Computed values

formula & system & theory & remark & electron affinity [eV] \\
\hline
O$_6$Pb$_3$S & isolated sheet & GGA-PBEsol & - & 3.30 \\
tungsten molybdenum telluride WMoTe$_4$ & isolated sheet & HSE03 & - & 3.49 \\
Ga$_2$SSe & isolated sheet, strained +2% along both in-plane axes & PBE+D3(BJ) & doubtful & 4.21 \\
bismuth sulfide Bi$_2$S$_3$ & isolated sheet & DFT-LDA & - & 5.54 \\
ScSnSbS4 & sheet & GGA-PBEsol & doubtful & 4.30 \\
BrOSb & isolated sheet & HSE06 hybrid DFT & - & 4.68 \\
AlCl3 & sheet, -1% biaxial strain in its plane & PBE0@PBE & - & 1.36 \\
In2GaSb3Se9 & sheet & GGA-PBEsol & doubtful & 4.53 \\
cadmium tin oxide CdSnO$_2$ & isolated sheet & PBE+D3 & doubtful & 2.00 \\
AsSbSTe2 & sheet & GGA-PBE & doubtful & 4.99 \\
GeSb$_2$Se$_2$Te$_2$ & isolated sheet & RPBE & doubtful & 4.27 \\
GaSbSeTe$_2$ & isolated sheet & GGA-PBE & doubtful & 4.42 \\
tin sulfide SnS$_2$ & isolated sheet, strained +3% along both in-plane axes & PBE+D3(BJ) & - & 5.32 \\
manganese bismuth sulfide MnBi$_2$S$_4$ & isolated sheet, strained +1% along both in-plane axes & GGA-PBEsol & - & 4.81 \\
In3GaSe3S & sheet & HSE06@PBE & - & 3.83 \\
tungsten molybdenum oxide WMo$_3$O$_{12}$ & isolated sheet & HSE06@PBE & doubtful & 6.74 \\